First-principles data

1. amorphous Ga-Zn-O with Ga:Zn = 2:1, Ga atom (bonded to 4 O at 1.85 to 1.93 Å), no defects, quench #4: LAK on r2SCAN geometries (remark: such values missed their lab check; a learned potential made the glass) quadrupole coupling C_Q of ⁷¹Ga 13.5 MHz
2. amorphous Ga-Zn-O with Ga:Zn = 5:1, Ga atom (bonded to 4 O at 1.80 to 1.89 Å), no defects, quench #3: LAK on r2SCAN geometries (remark: such values missed their lab check; a learned potential made the glass) quadrupole coupling C_Q of ⁷¹Ga -11.0 MHz
3. amorphous Ga2O3, Ga atom (bonded to 4 O; 2.76 Å from the defect) at interstitial H (charge -1; as H on metal; nearest metals Ga at 1.6 Å, Ga at 1.8 Å, Ga at 2.8 Å, Ga at 2.9 Å and Ga at 3.0 Å): HSE06 on r2SCAN geometries (remark: such values missed their lab check; a learned potential made the glass; usually not the lowest form at this charge) quadrupole coupling C_Q of ⁷¹Ga -25.0 MHz
4. amorphous In-Ga-O with In:Ga = 1:2, Ga atom (bonded to 4 O; 3.25 Å from the defect) at an O vacancy holding one H (charge +1; as H on metal; the missing O was bonded to 3 Ga; nearest metals Ga at 1.9 Å, Ga at 2.3 Å, Ga at 2.7 Å, Ga at 2.9 Å and Ga at 2.9 Å): LAK on r2SCAN geometries (remark: such values missed their lab check; a learned potential made the glass) quadrupole coupling C_Q of ⁷¹Ga -17.2 MHz
5. amorphous Ga-Zn-O with Ga:Zn = 1:1, Ga atom (bonded to 4 O; 3.80 Å from the defect) at an O vacancy with one H 3.9 Å away (charge -1; as H on metal; the missing O was bonded to 3 Ga; the metals nearest to the vacant site are Ga at 1.3 Å, Ga at 1.5 Å, Zn at 1.8 Å, Zn at 3.2 Å and Zn at 3.3 Å): LAK on r2SCAN geometries (remark: such values missed their lab check; a learned potential made the glass; metals trap two of the electrons) quadrupole coupling C_Q of ⁷¹Ga 18.4 MHz
6. amorphous Ga-Zn-O with Ga:Zn = 1:2, Ga atom (bonded to 4 O at 1.83 to 1.92 Å), no defects, quench #7: r2SCAN with semicore states (remark: such values missed their lab check; a learned potential made the glass) quadrupole coupling C_Q of ⁷¹Ga 17.6 MHz
7. a-InGaZnO (In:Ga:Zn = 3:1:2), Ga atom (bonded to 4 O; 3.07 Å from the defect) at an O vacancy holding two H (charge 0; as two H on metals; the missing O was bonded to 2 In, 1 Ga and 1 Zn; nearest metals In at 2.0 Å, In at 2.2 Å, Ga at 2.3 Å, Zn at 2.8 Å and Ga at 3.3 Å): r2SCAN (remark: such values missed their lab check; a learned potential made the glass; includes a lasting rearrangement of the glass) quadrupole coupling C_Q of ⁷¹Ga 22.4 MHz, field-gradient asymmetry η 0.14
8. a-InGaZnO (In:Ga:Zn = 1:2:1), Ga atom (bonded to 4 O at 1.84 to 1.98 Å), no defects, quench #5: r2SCAN with semicore states (remark: such values missed their lab check; a learned potential made the glass) quadrupole coupling C_Q of ⁷¹Ga 25.3 MHz